Simulation summary

crystal, space group, case, method, remark, result
CaCu2O3, "Pmmn, No. 59", "H_O defect (4-fold site), dopant: H, 16.7%", LDA, -, density of electronic states g(E) within roughly 0.4 eV on either side of the Fermi level 0.234 states/eV per atom
In4N2PAs, "Cm, No. 8", -, HSE06, -, density of electronic states g(E) within roughly 0.4 eV on either side of the Fermi level 0.075 states/eV per atom
ZrTi4N2, "R-3m, No. 166", -, BLYP, -, density of electronic states g(E) within roughly 0.4 eV on either side of the Fermi level 0.942 states/eV per atom
YScInAl, "F-43m, No. 216", "Va_Y^× defect, 32-atom supercell", HSE06, -, density of electronic states g(E) within roughly 0.4 eV on either side of the Fermi level 0.443 states/eV per atom
Sr2Au2Sb, "C2/m, No. 12", -, PBEsol, doubtful: it relaxed to a cell whose proportions differ from the given one's by over 8%, density of electronic states g(E) within roughly 0.4 eV on either side of the Fermi level 0.491 states/eV per atom
Au2Cu2SnBi, "I4mm, No. 107", "Ni_Au defect (next to 1 Au, 4 Bi, 4 Cu and 1 Sn), 1 out of 10", r2SCAN, -, density of electronic states g(E) within roughly 0.4 eV on either side of the Fermi level 0.336 states/eV per atom
Fe2Co3Ni3, "P-1, No. 2", "Ru_Fe defect, 1 out of 8", optPBE-vdW, -, density of electronic states g(E) within roughly 0.4 eV on either side of the Fermi level 1.271 states/eV per atom; spin polarisation of the electronic states near the Fermi level -38.53 %; total magnetic moment per cell 42.56 Bohr magnetons; largest atomic spin magnetic moment 2.245 Bohr magnetons
Ti7CN6, "C2/m, No. 12", -, r2SCAN+D3(BJ)-ATM, -, density of electronic states g(E) within roughly 0.4 eV on either side of the Fermi level 0.386 states/eV per atom
Ti3Se, P1, -, optPBE-vdW, -, density of electronic states g(E) within roughly 0.4 eV on either side of the Fermi level 0.899 states/eV per atom
Pt2Zn3Ge2, "P6_3/mmc, No. 194", "Al_Zn defect (9-fold site), 1 out of 18", HSE06, -, density of electronic states g(E) within roughly 0.4 eV on either side of the Fermi level 0.232 states/eV per atom
SrCuGe, "P4/nmm, No. 129", "Au_Cu defect, 1 out of 8", LDA, -, density of electronic states g(E) within roughly 0.4 eV on either side of the Fermi level 0.520 states/eV per atom
Ba4CuPt7, "P2/m, No. 10", far configuration, GAM, -, density of electronic states g(E) within roughly 0.4 eV on either side of the Fermi level 0.430 states/eV per atom
Ga5Al7, "C2/m, No. 12", "Ga_Al^× defect (next to 7 Al and 5 Ga), 36-atom supercell", HSE06, -, density of electronic states g(E) within roughly 0.4 eV on either side of the Fermi level 0.379 states/eV per atom
Ru6RhAl7, P4/mmm, "Ni substituting for Ru (site 3 of 3), 8.33% Ni", PBEsol, -, density of electronic states g(E) within roughly 0.4 eV on either side of the Fermi level 0.613 states/eV per atom
Ag3Zn4Al2, "C2/m, No. 12", "Va_Ag^× defect (next to 2 Ag, 4 Al and 6 Zn), 36-atom supercell", r2SCAN, -, density of electronic states g(E) within roughly 0.4 eV on either side of the Fermi level 0.307 states/eV per atom
Sr2Ca3LaTe6, "C2/m, No. 12", -, WC, -, density of electronic states g(E) within roughly 0.4 eV on either side of the Fermi level 0.293 states/eV per atom